| crystal | space group | system | functional | result |
|---|---|---|---|---|
| Fe5BGe2 | I4/mcm | - | PET-OMat-S (machine-learned potential) | volume per atom 11.3 Å³/atom |
| AlGa3Co4 | R-3m | at 1.5 GPa | HSEsol | D(E) averaged from about 0.2 eV below to about 0.2 eV above E_F 0.243 states/eV per atom |
| Sc2SnSe2Te2 | P1 | - | SevenNet-0+D3(BJ) (machine-learned potential) | shear modulus (VRH average) 16.30 GPa; VRH-averaged elastic modulus E 42.99 GPa; max. Γ phonon freq. (computed cell) 215.5 1/cm; ΔE relative to the Imm2 configuration -19.96 meV per atom; VRH Poisson's ratio 0.318; longitudinal sound speed in the polycrystalline material 3.356 km s⁻¹ |
| HfZnCu2S4 | P-42m | - | PET-OMAD-S (machine-learned potential) | lowest zone-centre optic mode frequency (negative when imaginary) 56.08 1/cm |